Task: estimate the rev-vdW-DF2 result for the elementary step RuOF* → RuO* + F* on I-covered Ru(0001) with 5.9 preadsorbed I atoms per nm² (1.02 nm² of surface per periodic cell) (remark: this method missed its lab check on clean surfaces' barriers; the barrier may be too low, as DFT didn't follow the whole path).
Answer: activation barrier relative to the adsorbed reactant 0.79 eV, E<sub>TS</sub> − E(separately adsorbed products) 1.11 eV and E<sub>TS</sub>(covered) − E<sub>TS</sub>(clean), both relative to the gas phase 0.90 eV

Task: estimate the r²SCAN+rVV10 result for a shorted capacitor of tetragonal (P4mm) PbTiO3 (001) between Ir-ended IrAl(001) electrodes (16 cation planes thick, ending in TiO2 below and PbO above, CsCl-type IrAl strained to fit the film, abrupt single-domain model, polarized toward the top interface) (remark: not checked against measurements).
Answer: mean out-of-plane polar cation–anion off-centring in the bulk material 0.41 Å

Task: estimate the transition-state theory on HSE06-D3(BJ)//r²SCAN+rVV10 result for the reaction O-H* + GaCl3 → O-GaCl2* + HCl on a-SiO<sub>2</sub> (4.1 OH/nm²) (1.45 nm² slab cell, gas phase at 10 Pa) (remark: r2SCAN+rVV10 missed its lab check on sticking probabilities; one patch of a glass that a learned potential made; the adsorbed and transition states count from slightly different forms of the surface; the reference surface relaxed to a lower form; the slab has a lower form).
Answer: common logarithm of the net per-site reaction rate in s⁻¹ at 150 °C, competition from other reactions ignored 2.4, common logarithm of the net per-site reaction rate in s⁻¹ at 250 °C, competition from other reactions ignored 3.6, common logarithm of the net per-site reaction rate in s⁻¹ at 350 °C, competition from other reactions ignored 3.1 and common logarithm of the net per-site reaction rate in s⁻¹ at 450 °C, competition from other reactions ignored 2.6

Task: estimate the PBEsol + Boltzmann transport result for L12 Al3Li(111) roughened by a half-monolayer strip of its own atoms between two straight steps (steps about 14.7 Å apart, 166 Å² surface cell) (remark: the same calculation in r2SCAN missed its lab check on pure metals).
Answer: diffuse scattering fraction 1 - p (0 for specular scattering) 0.747, thickness-normalized surface resistivity contribution, Δρ·t per surface, thick film, current-direction average 10.56 μΩ cm nm, (ρ − ρ<sub>bulk</sub>)·t per surface of a thick film (current along [10-1], ∥ steps) 9.94 μΩ cm nm and Δρ<sub>⊥</sub>·t per surface in the large-thickness limit (current across the steps, along [1-21]) 11.16 μΩ cm nm